orthorhombic Mn₅Ga₂B₂ (Cmce, no. 64) | r2SCAN | largest atomic moment: 2.79 μB | magnetisation: 0.00 T | size of the spin polarisation at Fermi level: 0.00 % | lead of parallel spins over the best other order: -69 meV per magnetic atom
orthorhombic ZrFeSi (Pnma, no. 62) | r2SCAN | formation energy: -0.70 eV per atom
monoclinic Mg₃₁Pd₂Zr₁₅O₆₄ (Pm, no. 6) | r2SCAN | net magnetic moment: 0.00 μB per atom
LaCo2 (P6/mmm) | r2SCAN | formation energy: 0.01 eV per atom
orthorhombic HfTiMn₂FeSi (Cmc2₁, no. 36) | r2SCAN | net magnetic moment: 0.82 μB per atom
orthorhombic ScIr₃Ga₂ (Cmmm, no. 65) | r2SCAN | density: 14.38 g/cm³ | cohesive energy: 5.90 eV/atom | states at Fermi level: 0.33 per eV per atom
trigonal Li₂V₇S₈ (P3̄m1, no. 164) | r2SCAN | bulk modulus: 88 GPa
Li4Al4AsSe6Br (F-43m) | HSE06 | calculated least direct gap: 3.30 eV